Calculated properties

formula; symmetry; case; theory; remark; result
Hf3Zr2CN4; I4/mmm, tetragonal; (110) surface plane, 4.5 Å thick layer; HSE06; -; electronic DOS in a window of about ±0.2 eV centered on the Fermi energy 0.391 states/eV per atom
Pd5Au; C2/m, monoclinic; (100) surface plane, 6.8 Å thick layer; MVS; -; electronic DOS in a window of about ±0.2 eV centered on the Fermi energy 2.118 states/eV per atom
TaWMo2; Immm, orthorhombic; (100) surface plane, 11.1 Å thick layer; HSE12s; -; electronic DOS in a window of about ±0.2 eV centered on the Fermi energy 0.568 states/eV per atom
HfRhPtIn; I-4m2, tetragonal; (100) surface plane, 8.4 Å thick layer; r²SCAN+SOC; -; electronic DOS in a window of about ±0.2 eV centered on the Fermi energy 0.580 states/eV per atom
LaRh6In5; Cmmm, orthorhombic; (010) surface plane, 13.6 Å thick layer; PBEsol; -; electronic DOS in a window of about ±0.2 eV centered on the Fermi energy 0.545 states/eV per atom
Mo2VSe6; Cm; -; r²SCAN+rVV10; -; "electronic DOS in a window of about ±0.2 eV centered on the Fermi energy 0.192 states/eV per atom; spin polarization near E_F -34.41 %; maximum site-projected spin moment 0.929 Bohr magnetons"
Nb5V; C2/m, monoclinic; (110) surface plane, 6.1 Å thick layer; r²SCAN+SOC; -; electronic DOS in a window of about ±0.2 eV centered on the Fermi energy 1.239 states/eV per atom
RhNiCuZn; F-43m, cubic; (110) surface plane, 10.2 Å thick layer; PBEsol; doubtful: the cells may be in different spin or electronic states, so their differences needn't come from the stated change; electronic DOS in a window of about ±0.2 eV centered on the Fermi energy 1.406 states/eV per atom
Mn2RuSn; F-43m, cubic; (110) surface plane, 4.3 Å thick layer; r2SCAN; -; "electronic DOS in a window of about ±0.2 eV centered on the Fermi energy 0.522 states/eV per atom; spin polarization near E_F 12.76 %; maximum site-projected spin moment 3.971 Bohr magnetons"
B2 LuCd; -; -; rev-vdW-DF2; -; "electronic DOS in a window of about ±0.2 eV centered on the Fermi energy 0.835 states/eV per atom; mean magnitude of the group velocity on the Fermi surface 4.471 10⁵ m/s"
Ni3Fe; R-3m, rhombohedral; (11-20) surface plane, 4.9 Å thick layer; r2SCAN; -; "electronic DOS in a window of about ±0.2 eV centered on the Fermi energy 0.936 states/eV per atom; spin polarization near E_F -67.17 %; maximum site-projected spin moment 3.249 Bohr magnetons"
Ti3ZnAl; Cmcm, orthorhombic; (001) surface plane, 7.8 Å thick layer; HSE06; -; electronic DOS in a window of about ±0.2 eV centered on the Fermi energy 0.829 states/eV per atom
Hf2TiSi2; P4/mbm, tetragonal; (101) surface plane, 11.3 Å thick layer; r2SCAN; -; electronic DOS in a window of about ±0.2 eV centered on the Fermi energy 0.804 states/eV per atom
LaHfNbN3; P2_1/m, monoclinic; (100) surface plane, 5.6 Å thick layer; r2SCAN; -; electronic DOS in a window of about ±0.2 eV centered on the Fermi energy 0.453 states/eV per atom
Fe2Co2Ni; I4mm; (110) surface, 3.5 Å film; PBEsol; -; "electronic DOS in a window of about ±0.2 eV centered on the Fermi energy 1.284 states/eV per atom; spin polarization near E_F -74.60 %; maximum site-projected spin moment 2.908 Bohr magnetons"
Ni6Ge2Si; P-62m; -; PBEsol; -; electronic DOS in a window of about ±0.2 eV centered on the Fermi energy 0.319 states/eV per atom
BaIr2Sn2; I4/mmm, tetragonal; (101) surface plane, 4.2 Å thick layer; TM; -; electronic DOS in a window of about ±0.2 eV centered on the Fermi energy 0.475 states/eV per atom
Nb2WMo2S10; Cm, monoclinic; two-dimensional crystal, layer count 2; HSEsol; -; electronic DOS in a window of about ±0.2 eV centered on the Fermi energy 0.234 states/eV per atom
Pt5Pd4; Immm; (001) surface, 17.5 Å film; MS-PBEl; -; electronic DOS in a window of about ±0.2 eV centered on the Fermi energy 1.835 states/eV per atom
La2Au; Pnma, orthorhombic; (001) surface plane, 9.4 Å thick layer; PBEsol; -; electronic DOS in a window of about ±0.2 eV centered on the Fermi energy 1.282 states/eV per atom
Ca5Mg; P4/mmm, tetragonal; (110) surface plane, 5.6 Å thick layer; HSE06; doubtful; electronic DOS in a window of about ±0.2 eV centered on the Fermi energy 0.851 states/eV per atom
RhPdZnGa; F-43m, cubic; (110) surface plane, 17.0 Å thick layer; vdW-DF3-opt1; -; electronic DOS in a window of about ±0.2 eV centered on the Fermi energy 0.397 states/eV per atom
dizirconium carbide (Zr2C); R-3m, rhombohedral; -; MS0; -; "electronic DOS in a window of about ±0.2 eV centered on the Fermi energy 0.535 states/eV per atom; mean magnitude of the group velocity on the Fermi surface 3.972 10⁵ m/s"
Sr2FeO3; Immm; (001) surface, 12.4 Å film; MVS; -; "electronic DOS in a window of about ±0.2 eV centered on the Fermi energy 0.181 states/eV per atom; spin polarization near E_F -14.39 %; maximum site-projected spin moment 3.674 Bohr magnetons"